Calculations on cleavage through a sheet of interstitial He in the (111) plane of Rh [Fm-3m] (4.0 He per nm² or 1 per 4 primitive cells of the plane, neutral cell, cut between atomic planes 2.19 Å apart) with r2SCAN+rVV10 on r2SCAN geometries (remark: not checked against measurements; r2SCAN probably overstates the clean faces' magnetism) yield a change in relaxed work of separation per He atom (bulk-to-surface segregation energy, negative if embrittling) of -5.13 eV, a relative shift of the relaxed separation work from the pure-crystal value of -61.7 % and a relaxed work of separation W<sub>sep</sub> (both surfaces combined) of 2.04 J m-2.